{"compound": "orthorhombic K2AuAs", "space_group": "Cmcm, #63", "method": "DFT-r2SCAN", "remark": "without LO-TO splitting", "highest optical phonon frequency at Γ [cm-1]": 211}
{"compound": "orthorhombic ordered CdBeS1.5Se0.5", "space_group": "Pmm2, #25", "method": "PET-OMat-S (machine-learned potential)", "remark": "without LO-TO splitting", "highest optical phonon frequency at Γ [cm-1]": 544}
{"compound": "SnGe5C2", "space_group": "R3m", "system": "+1.5% biaxial strain in the (0001) plane", "method": "PET-OMAD-S (machine-learned potential)", "remark": "without LO-TO splitting", "highest optical phonon frequency at Γ [cm-1]": 826}
{"compound": "stannite Cu2MnSnSe4", "space_group": "I-42m", "system": "+2% biaxial strain in the (001) plane, other dimensions held", "method": "DFT-PBEsol", "remark": "without LO-TO splitting", "highest optical phonon frequency at Γ [cm-1]": 217}